r2SCAN+rVV10 gives layered hexagonal GaN alloyed with Mg and Hf (4.17% and 4.17% of the cation sublattice, respectively), flat layers imposed (relaxed lattice parameters and positions (zero stress), one Ga$_{44}$Mg$_2$Hf$_2$N$_{48}$ SQS, no configurational averaging) an effective coordination number of Ga of 3.6, a mean bond length of Ga of 1.946 Å, an effective coordination number of Mg of 4.2, a mean bond length of Mg of 2.079 Å, an effective coordination number of Hf of 4.5 and a mean bond length of Hf of 2.078 Å. HSE06 (relaxed in HSE06) predicts that interstitial O in amorphous Ga-Zn oxide (Ga:Zn = 5:1) (at a site where it rests at charge 0 as a peroxide ion, with O bonded to Ga at 1.82 Å, and O bonded to Zn at 1.92 Å, Ga at 1.92 Å) (remark: a learned potential made the glass; not checked against measurements, and a related check on crystals missed; one site in one model) has a transition level below conduction band (0/-1) of 1.63 eV, a transition level below conduction band (-1/-2) of 1.90 eV, a transition level above valence band (0/-2) of 1.76 eV, a transition level above valence band (0/-1) of 1.90 eV and a transition level above valence band (-1/-2) of 1.63 eV. RPBE//rev-vdW-DF2 gives the (201) surface of PtSi (Pnma) (outer planes as cut: Si/Pt/Pt/Si at depths of 0.0/0.1/1.1/1.2 Å, axes: 5.7 × 3.6 × 6.0 Å) (remark: not checked against measurements) a surface energy of 1.26 J/m². rev-vdW-DF2//r2SCAN+rVV10 predicts that the reaction 1/2 H2(g) → H(surface) on initially clean Cu(110) after adsorption of 5.6 H atoms per nm² (A = 0.72 nm² per surface cell) (remark: r2SCAN+rVV10 missed its lab check) has a mean reaction energy (from zero up to this coverage) of -0.16 eV and a mean reaction energy (from 2.8 per nm² up to this coverage) of -0.17 eV. r2SCAN gives an In atom (with a share of the trapped electrons; neighbours O at 2.05, 2.12, 2.17 and 2.18 Å; nearest metal In at 3.05 Å; 4.28 Å from the defect) at interstitial H (charge -1; as a hydroxyl; nearest metals Zn at 2.3 Å, In at 2.5 Å, In at 2.6 Å, In at 2.7 Å and In at 2.9 Å) in InGaZnO$_4$ (amorphous, quench rate = 270 K/ps) (remark: not checked against measurements; a learned potential made the glass; metals trap two of the electrons, and in HSE06 such forms are almost never as stable as charge +1; without the cell's charged background, about 0.2 eV higher per unit of positive charge; with the core hole its sign may differ) an initial-state In 1s binding-energy shift (relative to its element's mean in the defect-free film) of 0.11 eV and an initial-state In 1s binding-energy shift (relative to the same atom without the defect) of 0.31 eV. PBEsol gives the band of the symmetric C-H stretch of CH2 bonded to two C (mixed with the symmetric C-H stretch of CH2 bonded to C and Si; one mode per cell) at the reacting site after the step O-H* + Si(nPr)Cl3 → O-Si(nPr)Cl2* + HCl on amorphous SiO$_2$ surface with 4.1 OH groups per nm² (A$_{cell}$ = 1.5 nm²) (remark: not checked against measurements; one small patch, and a learned potential made the glass; the product may have lower forms) an infrared intensity (per cell, field normal to the surface) of 0.5 km/mol. r2SCAN+rVV10 predicts that a freestanding (010)-oriented ZrO$_2$ thin film 6 cation layers thick, cut from the ferroelectric orthorhombic Pca2_1 phase (polarization along c, H$_2$O adsorbed on both sides, 3 per side per 27 Å² surface cell) (remark: not checked against measurements; some molecules are loosely bound and turn easily; sensitive to the arrangement of H) has a magnitude of the difference between its faces' vacuum levels of 0.01 eV and a change in ionisation energy from the bare film (from the bulk band edge, mean of both faces) of -1.29 eV. rev-vdW-DF2 predicts that H$_2$O adsorbed on the Si-terminated CoSi$_2$(111) surface precovered with 16.1 Si atoms/nm² (lateral cell area: 1.12 nm²) has a O-H bond length within the adsorbate of 0.98 Å. HISS gives Cl_O in amorphous In-Zn oxide (In:Zn = 1:2) (O site, d(O–Zn) = 1.96, 2.03 Å and d(O–In) = 2.06, 2.46 Å in the defect-free cell, E$_F$ = E$_{CBM}$, chemical potentials from ½Cl$_2$ and ½O$_2$) (remark: a learned potential made the glass; not checked against measurements; one site in one model; the ion has left its site, so it's more like an interstitial near a neutral vacancy) a formation energy (charge -1) of 1.72 eV. r2SCAN predicts that an In atom (bonded to 6 O; 3.35 Å from the defect) at an O vacancy holding one H (charge -1; as H on metal; the missing O was bonded to 2 In and 1 Zn; nearest metals In at 1.6 Å, In at 1.8 Å, Zn at 2.3 Å, In at 3.2 Å and In at 3.3 Å) in indium zinc oxide (amorphous, 1 In per 1 Zn) (remark: such values missed their lab check, which had only other elements; a learned potential made the glass; the structure isn't a minimum in HSE06; it may ionize in a larger cell; metals trap two of the electrons, and in HSE06 such forms are almost never as stable as charge +1) has a quadrupole coupling C_Q of ¹¹⁵In of -164 MHz and a field-gradient asymmetry η of 0.71. LDA gives t-phase HfO$_2$ (space group P42/nmc) with 12.5 cation% In and 12.5 cation% Nb (relaxed lattice parameters and positions (zero stress), one Hf$_{24}$In$_4$Nb$_4$O$_{64}$ SQS, no configurational averaging) (remark: the same calculation in r2SCAN+rVV10 missed its lab check; the tetragonal cell is distorted, and is tetragonal only on average) an energy relative to the polar Pca21 phase of 49.9 meV per formula unit. rev-vdW-DF2//r2SCAN+rVV10 predicts that the ligand transfer F* + SiCl2(CH3)2 → Cl* + SiFCl(CH3)2, which hands Cl to a top Al atom (originally bonded to 3 O and 3 F) on fluorinated α-Al2O3(0001), with 15.3 F per nm² (1.37 nm² cell) (remark: r2SCAN+rVV10 missed its lab check on barriers; a surface atom is also pulled from its site) has an activation barrier (from the adsorbed state) of 2.86 eV, a transition-state energy (relative to the separated reactants) of 2.58 eV and a reverse barrier (from the adsorbed products) of 1.18 eV. ωB97M-V without VV10//ωB97X-D3(BJ) predicts that gaseous Zr(GeH3)Cl3 (name: trichloro(germyl)zirconium) (remark: not checked against measurements) has a mean static electronic polarizability of 18.2 Å³. CCSD(T)//ωB97X-D3(BJ) gives dissociative electron capture by gaseous FeBr(CO) to give Fe(CO)⁻ and atomic bromine (remark: not checked against measurements) a thermochemical threshold energy at 0 K of 3.17 eV. HISS predicts that interstitial Rh in β-Si3N4 (P63/m) (net spin 0 μB at charge -1 and 1 μB at charge -2) (remark: one charge is never the lowest (negative U); such values missed their lab check) has a relaxation energy (charge -1, from the geometry of charge -2) of 1.07 eV, a Huang Rhys factor (charge -1, from the geometry of charge -2) of 28, an effective phonon energy (charge -1, along the -1/-2 configuration coordinate) of 33 meV, an effective phonon energy (charge -2, along the -1/-2 configuration coordinate) of 36 meV and an emission width at 0 K (hole capture at charge -2) of 0.54 eV. r2SCAN gives ZnO a highest phonon frequency of 17.3 THz and a direction-averaged longitudinal sound speed of 6.06 km/s. ωB97M-V//ωB97X-D3(BJ) gives the gas-phase dissociation RhCp(CO)⁺ → Rh(CO) + Cp⁺ (remark: not checked against measurements; unsure, as CCSD(T) disagrees) a dissociation energy at 0 K of 4.42 eV. LAK on r2SCAN geometries gives an In atom (bonded to 5 O and 1 H; to 6 O without the defect; 1.97 Å from the defect) at an O vacancy holding one H (charge +1; as H on metal; the missing O was bonded to 1 In and 2 Ga; nearest metals Ga at 1.8 Å, In at 2.0 Å, Ga at 2.7 Å, Ga at 3.0 Å and In at 3.2 Å) in amorphous In-Ga oxide (In:Ga = 1:1) (remark: such values missed their lab check, which had only other elements; a learned potential made the glass) a quadrupole coupling C_Q of ¹¹⁵In of 179 MHz. HSE06+rVV10 on r2SCAN+rVV10 geometries predicts that individual Mo atom on a free-standing 1H-MoSe$_2$ monolayer in which O occupies one Se site of the upper Se plane (landing site when arriving from above, periodic 81-atom sheet) has a highest filled level relative to the vacuum (on the atom's side) of -4.77 eV and a lowest empty level relative to the vacuum (on the atom's side) of -3.87 eV. r2SCAN ΔSCF on r2SCAN+rVV10 geometries predicts that a C atom (bonded to 2 H, C and Al; one of 3 alike) of intact adsorbed AlEt3 on Ir(111), with a quarter layer of O in fcc hollows (2×2) (coverage 0.98 per nm²) (remark: its lab check passed, but had no case like this; at best metastable, as a reacted form is lower) has a core-level C 1s binding energy (from the Fermi level, calibrated to one measured line) of 282.54 eV. RPBE predicts that the Ni adatom on Si-terminated fluorite NiSi2(311) (unreconstructed, termination with the lowest surface energy) (remark: the same calculation in r2SCAN missed its lab check on pure metals' adatoms; its lowest form is Ni on Si's site plus Si adatom; which defect holds an off-stoichiometry is unsure; a lower path may exist; a lower form of the defect may exist; this ideal face wouldn't be stable in equilibrium) has an activation energy of diffusion, formation plus migration (along [0-11], stoichiometric crystal at 300 °C) of 1.16 eV and an activation energy of diffusion, formation plus migration (across [0-11], stoichiometric crystal at 300 °C) of 1.96 eV. r2SCAN+rVV10 predicts that the reaction SiMe2(NMe2)2 → SiMe2(NMe2)* + NMe2* (SiMe2(NMe2)2 = bis(dimethylamino)dimethylsilane) on OH-terminated amorphous TiO$_2$ (4.1 OH nm⁻²) (slab cell with a surface area of 1.46 nm²) (remark: one patch of a glass that a learned potential made) has a Si-O distance at the transition state (a bond that the reaction forms) of 1.78 Å, a N-Ti distance at the transition state (a bond that the reaction forms) of 2.05 Å, a Si-N distance at the transition state (a bond that the reaction breaks) of 2.49 Å and a lower bound on the transition state's imaginary frequency of 186 cm-1. r2SCAN+rVV10 gives the antipolar Pbca polymorph of Hf$_{0.5}$Zr$_{0.5}$O$_2$ co-substituted with yttrium (6.25% of metal sites) and cerium (3.12% of metal sites) and compensated by oxygen vacancies (1.56% of oxygen sites) (relaxed lattice parameters and positions (zero stress), one Zr$_{15}$Hf$_{14}$Y$_2$CeO$_{63}$ SQS, no configurational averaging) (remark: not checked against measurements) an energy relative to the polar Pca21 phase of -8.8 meV per formula unit. r2SCAN ΔSCF on r2SCAN+rVV10 geometries predicts that a C atom (bonded to 2 H, C and Ru; one of 2 alike) of intact adsorbed tricarbonyl(2,3-dimethylbutadiene)ruthenium on adsorbate-free Ru (0001) facet (adsorbed at an areal density of 0.99/nm²) (remark: not checked against measurements; at best metastable, as a reacted form is lower) has an initial-state part of the C 1s shift (relative to C bonded to 2 H, C and Ru in gaseous Ru(dmbd)(CO)3, after adding the adsorbate-free surface's work function) of 0.87 eV.